{"compound": "monoclinic Li2CO3", "method": "DFT-PBE", "ρ [g/cc]": 2.02, "E_hull (compound itself excluded from the hull) [meV per atom]": -208, "cohesive energy [eV atom⁻¹]": 5.32, "observed": "density = 2.11 g/cm³ (monoclinic, 298 K)"}
{"compound": "CdI2-type MnI2", "method": "DFT (r2SCAN)", "ρ [g/cc]": 4.81, "E_hull (compound itself excluded from the hull) [meV per atom]": -325, "cohesive energy [eV atom⁻¹]": 2.74, "observed": "density = 5.04 g/cm³ (CdI2 type, from neutron lattice constants), cohesive energy = 175 kcal/mol (CdI2 type)"}
{"compound": "δ-Ni5Ga3", "method": "DFT-PBE", "ρ [g/cc]": 8.71, "E_hull (compound itself excluded from the hull) [meV per atom]": -2, "cohesive energy [eV atom⁻¹]": 4.32, "electronic density of states at the Fermi level N(E_F) [per eV per atom]": 0.54}
{"compound": "orthorhombic HgBr2", "space_group": "Cmc21, orthorhombic", "method": "r²SCAN+rVV10", "ρ [g/cc]": 6.33, "cohesive energy [eV atom⁻¹]": 1.78, "observed": "density = 6.109 g/cm³ (rhombic, 298 K), cohesive energy = 109.1 kcal/mol (298 K)"}
{"compound": "tetragonal NiFe2WN4", "space_group": "I-42m, tetragonal", "method": "DFT (r2SCAN)", "ρ [g/cc]": 7.57, "E_hull (compound itself excluded from the hull) [meV per atom]": 75, "cohesive energy [eV atom⁻¹]": 5.33, "electronic density of states at the Fermi level N(E_F) [per eV per atom]": 0.14}
{"compound": "Li3MgPt2Sb2", "space_group": "I-42d", "method": "DFT (r2SCAN)", "ρ [g/cc]": 8.59, "E_hull (compound itself excluded from the hull) [meV per atom]": 39, "cohesive energy [eV atom⁻¹]": 3.59, "electronic density of states at the Fermi level N(E_F) [per eV per atom]": 0.19}
{"compound": "rhombohedral Li5ZrN3", "space_group": "R3m, rhombohedral", "method": "DFT (r2SCAN)", "ρ [g/cc]": 3.31, "E_hull (compound itself excluded from the hull) [meV per atom]": 126}
{"compound": "ZrTi2Fe3", "space_group": "P63/mmc", "method": "DFT (r2SCAN)", "ρ [g/cc]": 6.45, "cohesive energy [eV atom⁻¹]": 4.80, "electronic density of states at the Fermi level N(E_F) [per eV per atom]": 0.969}